Computed values

DFT-r2SCAN predicts that La3Rh8Pt in R-3m has an average net Bader charge per La atom of 1.50 e, an average net Bader charge per Rh atom of -0.44 e and an average net Bader charge per Pt atom of -0.97 e.
r²SCAN+U predicts that MnFeCrO4 in P4122 has a hydrostatic pressure coefficient of the energy gap of -9.3 meV/GPa, a calculated band-gap deformation potential dE_g/d ln V of 1.67 eV, a calculated direct band gap deformation potential ∂Eg,dir/∂ln V of 1.81 eV, a volume scaling exponent of the magnetic moment of 0.20 and a bulk modulus of 181 GPa.
DFT-r2SCAN gives NiSn₂Sr in #166 an average net Bader charge per Sr atom of 1.35 e, an average net Bader charge per Ni atom of -0.53 e and an average net Bader charge per Sn atom of -0.41 e.
r²SCAN + spin-orbit coupling predicts that AgCl₆Li₂Na₃ in #12 has a spin-splitting energy ΔE (VB) of 0.00 meV, a VB spin-splitting coefficient α of 0.00 eV Å, a spin splitting of the conduction band of 0.00 meV and a conduction-band spin-splitting coefficient α of 0.00 eV Å.